Calculations on the gas-phase reaction MoEt6 → MoHEt5 + C2H4 with transition-state theory on PBE0-D3(BJ) (remark: not checked against measurements) yield a log10 of the high-pressure rate constant in s⁻¹ (200 °C) of 3.1, a log10 of the high-pressure rate constant in s⁻¹ (300 °C) of 5.0 and a log10 of the high-pressure rate constant in s⁻¹ (400 °C) of 6.4.

Calculations on the gas-phase reaction Sr(NEtMe)2 → SrH(NEtMe) + MeN=CHMe with transition-state theory on r2SCAN-D4//PBE0-D3(BJ) (remark: not checked against measurements; the saddle lies below the separated products) yield a log10 of the high-pressure rate constant in s⁻¹ (200 °C) of 2.7, a log10 of the high-pressure rate constant in s⁻¹ (300 °C) of 5.8 and a log10 of the high-pressure rate constant in s⁻¹ (400 °C) of 7.4.